{"formula": "SrCa5Ag6", "sg": "P2/m", "case": "neutral Ca vacancy (site 2 of 3), 24-atom cell", "xc": "DFT-PBEsol", "density of states within about 0.4 eV of the Fermi level [states/eV per atom]": 0.605}
{"formula": "trigonal Ni3Ru5", "sg": "P3m1", "case": "Ru-site Cu (Cu_Ru) (site 2 of 5), 20% Cu doping", "xc": "DFT-HSE06", "remark": "doubtful: the cell isn't fully relaxed", "density of states within about 0.4 eV of the Fermi level [states/eV per atom]": 0.499, "spin polarisation near the Fermi level [%]": -18.31, "net spin moment of the cell [μB]": 4.369, "largest spin moment on one atom [μB]": 1.284}
{"formula": "WMoTe4", "sg": "Pmn21", "xc": "optB88-vdW", "density of states within about 0.4 eV of the Fermi level [states/eV per atom]": 0.299}
{"formula": "triclinic Mo9WGe4Si2", "sg": "P1", "xc": "v2-sregTM", "density of states within about 0.4 eV of the Fermi level [states/eV per atom]": 0.639}
{"formula": "cubic PdYBa2O6", "sg": "Fm-3m", "case": "Y-site La (La_Y), 1 out of 4", "xc": "DFT-PBEsol", "density of states within about 0.4 eV of the Fermi level [states/eV per atom]": 0.732}
{"formula": "hexagonal Pt2B", "sg": "P63/mmc", "case": "Pt-site Hf (Hf_Pt), 1 out of 16", "xc": "DFT-PBEsol", "density of states within about 0.4 eV of the Fermi level [states/eV per atom]": 0.410}
{"formula": "monoclinic GaIn3Sb4", "sg": "C2", "case": "neutral Sb self-interstitial (Sb_i), simulation box of 24 atoms", "xc": "OFR2", "remark": "doubtful: a label or description may not fit the structure that was computed", "density of states within about 0.4 eV of the Fermi level [states/eV per atom]": 0.423}
{"formula": "orthorhombic Au3ZnPt4", "sg": "Fmm2", "xc": "SG4", "density of states within about 0.4 eV of the Fermi level [states/eV per atom]": 0.763, "energy of mixing from PtZn and PtAu in the Pmmn structure [meV/atom]": -18.77}